First-principles data

CoCr2 (space group I4/mmm) was studied in r2SCAN, where its volume per atom equals 10.9 A^3/atom.

ordered Ta0.5Nb2.5In (space group I4/mmm) was studied in HISS, where its volume per atom equals 18.6 A^3/atom.

Within r2SCAN+D3(BJ), SnCa2S4 (space group Pbam) is found to have a volume per atom of 22.4 A^3/atom.

Within PBEsol, FeMn2As (space group F-43m) is found to have a volume per atom of 11.2 A^3/atom.

Mg2ZrRh (space group P4mm) was studied in r2SCAN, where its volume per atom equals 19.5 A^3/atom.

AuAgO2 (space group P21/m) was studied in r2SCAN+D3(BJ), where its volume per atom equals 14.2 A^3/atom.

Sn4PtS3Se7 (space group Cm) was studied in r2SCAN+rVV10, where its volume per atom equals 24.6 A^3/atom.

Cu3Ni (space group P4/mmm) was studied in PBEsol, where its volume per atom equals 11.0 A^3/atom.